Computed values

Compound & Symmetry & Case & Method & Remark & Result \\
\hline
Sn₃S₂Se₂Te₂ & P3̄m1, no. 164 & P3m1 ordering, 17% unlike pairs & HSE06+D3(BJ) & - & density of states within about 0.4 eV of the Fermi level 0.158 states/eV per atom \\
HfNbCrN3 & C2/m & - & r2SCAN & not the ground state & density of states within about 0.4 eV of the Fermi level 0.374 states/eV per atom; spin polarisation near the Fermi level 19.08 %; largest spin moment on one atom 2.829 μB; energy relative to the Imm2 order -10.86 meV/atom \\
C14 TaCo₂ & P6₃/mmc, no. 194 & - & WC & - & density of states within about 0.4 eV of the Fermi level 1.430 states/eV per atom \\
YRu3AlSn & P-6m2 & - & LDA & - & density of states within about 0.4 eV of the Fermi level 1.132 states/eV per atom \\
RhSn4 & P3121 & +2% biaxial strain in the (11-20) plane & PBEsol & - & density of states within about 0.4 eV of the Fermi level 0.351 states/eV per atom; energy relative to the unstrained cell 7.723 meV/atom; mean in-plane stress, positive in tension 2.635 GPa \\
CoRh₆Pd & P4/mmm, no. 123 & - & r2SCAN & - & density of states within about 0.4 eV of the Fermi level 1.336 states/eV per atom; spin polarisation near the Fermi level -1.27 %; largest spin moment on one atom 2.228 μB \\
In4Al2N3As3 & P3m1 & - & LDA & - & density of states within about 0.4 eV of the Fermi level 0.121 states/eV per atom \\
FePtCo14 & Amm2 & - & HSE06 & - & density of states within about 0.4 eV of the Fermi level 0.232 states/eV per atom; spin polarisation near the Fermi level 2.74 %; largest spin moment on one atom 3.384 μB \\
WTiO₄ & I4₁md, no. 109 & biaxially strained by +2.4% in the (001) plane & PBEsol & doubtful: the average over energy may be far from the value at the Fermi level itself, and can even change the other way & density of states within about 0.4 eV of the Fermi level 0.488 states/eV per atom \\
IrAlO₄ & Pmmn, no. 59 & - & r2SCAN & - & density of states within about 0.4 eV of the Fermi level 0.321 states/eV per atom; energy relative to the I41md order 3.767 meV/atom \\
NbNi₂Al₈ & Immm, no. 71 & biaxially strained by +4.5% in the (100) plane & LDA & doubtful: the average over energy may be far from the value at the Fermi level itself, and can even change the other way & density of states within about 0.4 eV of the Fermi level 0.326 states/eV per atom \\
B₂NAs & P3m1, no. 156 & - & r2SCAN & - & density of states within about 0.4 eV of the Fermi level 0.188 states/eV per atom \\
Sc2Co3Ir3B4 & P6/mmm & - & PBEsol & - & density of states within about 0.4 eV of the Fermi level 0.547 states/eV per atom; largest spin moment on one atom 0.000 μB \\
Fe3Pt2Pd & P4/mmm & spins up-up-down & WC & - & density of states within about 0.4 eV of the Fermi level 1.246 states/eV per atom; spin polarisation near the Fermi level -10.45 %; largest spin moment on one atom 2.858 μB; energy relative to the parallel start 163.9 meV per Fe atom \\
FeCo₃Pd & P1̄, no. 2 & P1̄ ordering, 75% unlike pairs & HSE06 & - & density of states within about 0.4 eV of the Fermi level 0.329 states/eV per atom; spin polarisation near the Fermi level -39.69 %; largest spin moment on one atom 3.269 μB \\
Co3RuNi4Si4 & P-1 & - & PBEsol & doubtful: the cells may be in different spin or electronic states, so their differences needn't come from the stated change & density of states within about 0.4 eV of the Fermi level 0.780 states/eV per atom \\
ScFeSb & P6₃mc, no. 186 & AFM, alternating (112̄0) planes & PBEsol & - & density of states within about 0.4 eV of the Fermi level 0.978 states/eV per atom; largest spin moment on one atom 1.629 μB; energy relative to the ferromagnetic start -14.03 meV per Fe atom \\
VBr₃ & C2/m, no. 12 & spin polarization neglected & LDA & - & density of states within about 0.4 eV of the Fermi level 0.819 states/eV per atom \\
V₁₀MnCuSi₄ & I4̄2m, no. 121 & - & PBEsol & - & density of states within about 0.4 eV of the Fermi level 0.751 states/eV per atom \\
In₄Ga₃P₅Sb₂ & R3m, no. 160 & - & PBEsol & - & density of states within about 0.4 eV of the Fermi level 0.401 states/eV per atom \\
BiSb₃Se₃ & R3̄m, no. 166 & lattice fixed to that of BiSb₃Te₃ & rVV10 & - & density of states within about 0.4 eV of the Fermi level 0.180 states/eV per atom \\
Zr₆Co₄AgAu & I4/mmm, no. 139 & under uniaxial strain of +1% in the [001] direction & PBEsol & - & density of states within about 0.4 eV of the Fermi level 1.117 states/eV per atom; energy relative to the unstrained cell 0.361 meV/atom; uniaxial stress, positive in tension 0.750 GPa \\
Y2Ge2Te7 & C2/m & - & PBEsol & - & density of states within about 0.4 eV of the Fermi level 0.380 states/eV per atom \\
C₈H₂₄Cl₂AuN₄O₈ & P1̄, no. 2 & - & TM & - & density of states within about 0.4 eV of the Fermi level 0.060 states/eV per atom \\
Ba₃SrTi₄O₁₀ & I4/mmm, no. 139 & - & rMS-RPBEl & - & density of states within about 0.4 eV of the Fermi level 0.307 states/eV per atom; spin polarisation near the Fermi level 15.76 %; largest spin moment on one atom 0.264 μB \\
HfTiNi₂Cu₂In₂ & P4̄m2, no. 115 & P4̄m2 ordering, 100% unlike pairs & vdW-DF2 & - & density of states within about 0.4 eV of the Fermi level 0.516 states/eV per atom \\
Ti₃Ru₂Cu & P4/mmm, no. 123 & - & MVS & - & density of states within about 0.4 eV of the Fermi level 0.652 states/eV per atom \\
Fe2Pt3Al & Cmmm & spins ferromagnetic & MS0 & - & density of states within about 0.4 eV of the Fermi level 0.445 states/eV per atom; spin polarisation near the Fermi level -40.30 %; largest spin moment on one atom 3.201 μB \\
ScMo₂B₆ & P6/mmm, no. 191 & - & PBEsol & - & density of states within about 0.4 eV of the Fermi level 0.393 states/eV per atom; shear modulus (Hill average) 204.6 GPa; Young's modulus (Hill average) 493.9 GPa; elastic constant C11 603.1 GPa; elastic constant C12 109.9 GPa; elastic constant C13 178.3 GPa \\
Mo₂NbW₅ & Cmmm, no. 65 & lattice fixed to that of Ta₂NbW₅ & r2SCAN & - & density of states within about 0.4 eV of the Fermi level 0.441 states/eV per atom; shear modulus (Hill average) 124.5 GPa; Young's modulus (Hill average) 321.3 GPa; Poisson's ratio (Hill average) 0.290; longitudinal speed of sound in a polycrystal 5.278 km/s; transverse speed of sound in a polycrystal 2.870 km/s \\
Rh6FeIr & P-3m1 & - & BEEF-vdW & - & density of states within about 0.4 eV of the Fermi level 1.310 states/eV per atom; spin polarisation near the Fermi level 9.79 %; largest spin moment on one atom 3.123 μB \\
Sc₃As₂Se & P6₃/mmc, no. 194 & under uniaxial strain of +3% in the [0001] direction & mBEEF & - & density of states within about 0.4 eV of the Fermi level 0.342 states/eV per atom \\